DFT results

(2×2)-O_fcc/Ir(111) at θ_O = 0.25, surface Ir atom (bonded to 9 Ir, and to N of the adsorbate; 1.2 Å below the adsorbate-free surface's top heavy atom) beside intact adsorbed benzotriazole, coverage = 0.98/nm2
functional: PBEsol ΔSCF on r²SCAN+rVV10 geometries
remark: its lab check passed, but had no case like this
Ir 4f7/2 binding energy (referenced to the Fermi level, calibrated to one measured line): 60.63 eV
XPS chemical shift of Ir 4f7/2 from the substrate component: -0.17 eV